First-principles data

| formula | symmetry | system | theory | result |
|---|---|---|---|---|
| IrSn | Cmcm | - | DFT (PBEsol) | DOS near EF (about ±0.4 eV) 0.440 states/eV per atom; maximum phonon frequency at Γ (simulation cell) 206.3 cm⁻¹ |
| Mg3WAs3 | Cmcm | - | HSE12s | DOS near EF (about ±0.4 eV) 0.281 states/eV per atom |
| Co2NiCu3Sn6 | R-3 | P = 4 GPa | DFT (PBEsol) | DOS near EF (about ±0.4 eV) 0.535 states/eV per atom |
| Ta2VCo3 | R-3m | - | hybrid DFT (HSE06) | DOS near EF (about ±0.4 eV) 0.600 states/eV per atom; G_VRH 127.8 GPa; Young's modulus (Voigt–Reuss–Hill average) 329.9 GPa; elastic modulus C11 468.9 GPa; elastic modulus C12 133.8 GPa; elastic modulus C13 167.1 GPa |